Computed values

TiF4 on trimethylsilylated α-cristobalite SiO2(101) (2.4 OSiMe3 and 2.4 OH per nm²), not dissociated, surface concentration 0.61E14 cm-2; r²SCAN+rVV10 (remark: not checked against measurements; distant slab atoms move, so it may depend on the cell's size; one of several forms of this termination); adsorption energy (negative if bound) -0.86 eV
wurtzite AlN co-doped with Ca (4.17% of cation sites) and Ti (4.17% of cation sites), zero stress, one Al44Ca2Ti2N48 special quasirandom structure (SQS); r²SCAN (remark: the same calculation in r2SCAN+rVV10 missed its lab check); ordinary component of the high-frequency dielectric tensor, E ⊥ c 4.42; ε_∞,∥ 4.63
tungsten carbide (WC) [No. 187], Ni substitutional on W (Ni_W), chemical-potential range limited by precipitation of the pure elements or by vacancies forming spontaneously, without other compounds as competing phases; RPBE on r²SCAN geometries (remark: not checked against measurements); E_sol(Ni), W-rich, μ_Ni = E_bulk(Ni) 3.26 eV; E_sol(Ni), C-rich, μ_Ni = E_bulk(Ni) 2.85 eV
gas-phase reaction C6H5NH2 + cyclo[NHSiH2NHSiH2] → C6H5NHSiH2NHSiH2NH2, second reactant: a molecular model of a silazane ring of two Si; surface modeled: silicon nitride; ωB97X-D3(BJ) (remark: a structure keeps a stray imaginary mode); length of the reacting Si–N bond in the second reactant 1.73 Å; Mayer bond order (MBO) of the reactive Si–N bond in the second reactant 1.05; second reactant's Hirshfeld charge on the reaction-site silicon atom 0.42 e
gas-phase reaction MoCl5 + Si(OOH)(OSiH3)3 → Mo(OOSi(OSiH3)3)Cl4 + HCl, second reactant: a molecular model of a hydroperoxide; surface modeled: silica; ωB97X-D3(BJ) (remark: the new group bends back onto the metal, which a surface may not allow); length of the newly formed Mo–O bond in the first product 1.87 Å; Mayer bond order of the new Mo-O bond in the first product 1.00; Hirshfeld stockholder charge on the first product's molybdenum atom 0.70 e
Si–O bond cleavage in Si(OSiH3)(OH)F-OSiH3 (a cluster model of SiO2) by HF2⁻ in aqueous solution, 3 additional explicit water molecules, 1 M etchant, associative mechanism; r²SCAN-D4/SMD//B3LYP-D4 (remark: this method missed its lab check; the change with temperature is unreliable); log10 of the pseudo-first-order Eyring rate constant per bond in s⁻¹ at 80 °C and 1 mol/L etchant 5.8
monoclinic HfO2 [P21/c], F on O's site next to interstitial N, charge +1, spin 1/2, on the O site with 3 Hf at a mean 2.08 Å, about C1 symmetry; HSE06 (remark: this charge is never the stable one); total spin-up minus spin-down population of the F atoms 0.00 electrons; total spin-up minus spin-down population of the Hf atoms -0.01 electrons; total spin-up minus spin-down population of the N atoms 0.73 electrons; total spin-up minus spin-down population of the O atoms 0.28 electrons
gas-phase reaction BCpCl2 → BCpCl + Cl; ωB97M(2)//PBE0-D3(BJ) (remark: not checked against measurements); BDE_298 493.0 kJ mol⁻¹